DFT results

crystal & space group & system & functional & remark & WF [eV] \\
\hline
Sr$_{2}$Pd(001) slab & Pnma, orthorhombic & 19.3 Å thick & HSE & - & 2.52 \\
HfZr$_{2}$(10$\bar{1}$0) slab & P6/mmm, hexagonal & 8.6 Å thick & MGGAC & - & 3.23 \\
Ta$_{2}$PtAl$_{3}$(10$\bar{1}$0) slab & P6$_{3}$/mmc, hexagonal & 4.5 Å thick & SOGGA & - & 4.29 \\
HfGe2BiO8 & I-4m2 & (100) surface, 3.4 Å film & r2SCAN+D3(BJ) & doubtful & 7.23 \\
Zr2TaFe & - & (110) film, about 9 Å thick & BLYP & doubtful & 2.93 \\
Ni$_{4}$GeSi$_{3}$(100) slab & Pmn2$_{1}$, orthorhombic & 8.3 Å thick & DFT-LDA & - & 4.82 \\
Nb$_{5}$Al$_{3}$ & - & (101) film, roughly 11 Å in thickness, outermost Nb sites occupied by Zr & GGA-PBEsol & - & 3.86 \\
Nb3CN2 & P21 & (110) surface, 8.8 Å film & GGA-PBEsol & - & 3.82 \\
SrMgPd & - & (100) film, roughly 8 Å in thickness, outermost Pd sites occupied by Ni & GGA-PBEsol & - & 3.52 \\
MgLaPd$_{2}$Al(100) slab & P4/nmm, tetragonal & 10.7 Å thick & HSE & - & 3.44 \\
WRu$_{2}$Si(110) slab & P4/mmm, tetragonal & 4.0 Å thick & HSE & - & 4.75 \\
ZrSnSe$_{4}$ & - & Sc$_{\mathrm{Zr}}$ defect in a sheet, substituted fraction x = 1/4 & GGA-PBEsol & - & 6.04 \\
HfZrCS(11$\bar{2}$0) slab & R3m, rhombohedral & 10.1 Å thick & HISS & - & 3.45 \\
PtTe$_{5}$ & - & (100) film, roughly 10 Å in thickness, outermost Te sites occupied by S & mTASK & - & 5.64 \\
MgPd$_{2}$Cu(110) slab & Fm$\bar{3}$m, cubic & 8.6 Å thick & r²SCAN & doubtful & 4.36 \\
CoNi$_{4}$(10$\bar{1}$1) slab & R$\bar{3}$m, rhombohedral & 8.5 Å thick & r²SCAN & - & 4.59 \\
Fe$_{3}$Ir(100) slab & Pmmn, orthorhombic & 8.0 Å thick & MS-PBEl & doubtful & 5.00 \\
TiTaMoCo(110) slab & F$\bar{4}$3m, cubic & 8.7 Å thick & r²SCAN & - & 4.56 \\
Hf$_{2}$Al(100) slab & I4/mcm, tetragonal & 13.5 Å thick & r²SCAN & - & 3.25 \\
Au$_{12}$Ge(001) slab & Im$\bar{3}$, cubic & 3.8 Å thick & HSE & - & 5.33 \\
Y$_{4}$CTe$_{2}$(001) slab & C2/m, monoclinic & 7.3 Å thick & r2SCAN+SOC & - & 2.73 \\
BaIr$_{2}$GaSn(100) slab & P4/nmm, tetragonal & 4.4 Å thick & WC & - & 2.95 \\
Pd4Au3Sn & I4/mmm & (100) surface, 10.4 Å film & r2SCAN+D3(BJ) & - & 4.85 \\
Al$_{2}$AgPtTi$_{2}$ & P$\bar{6}$m2, hexagonal & (11$\bar{2}$0) surface plane, 4.4 Å film & r²SCAN & - & 4.58 \\
Y$_{5}$Bi$_{4}$Se(100) slab & I4/m, tetragonal & 4.8 Å thick & GGA-PBEsol & - & 3.78 \\
SrMnRhGe$_{2}$ & - & (100) film, roughly 8 Å in thickness, outermost Mn sites occupied by Fe & HSE & doubtful & 3.66 \\
FeNi$_{5}$(110) slab & P4/mmm, tetragonal & 6.9 Å thick & r²SCAN & - & 4.78 \\
Ca$_{3}$Ni$_{2}$Ga$_{4}$(010) slab & C2/m, monoclinic & 8.6 Å thick & HSE & - & 3.38 \\
Ba$_{3}$Ca(110) slab & P4/mmm, tetragonal & 13.5 Å thick & r2SCAN+SOC & - & 2.43 \\
Au$_{6}$GeBi$_{2}$(0001) slab & P$\bar{3}$m1, trigonal & 12.3 Å thick & DFT-LDA & - & 4.92 \\
LaNiRuGe$_{2}$(100) slab & I$\bar{4}$m2, tetragonal & 10.2 Å thick & r²SCAN & - & 3.66 \\
Zr2ZnAl & I4/mmm & (100) surface, 6.4 Å film & HSE & - & 3.71 \\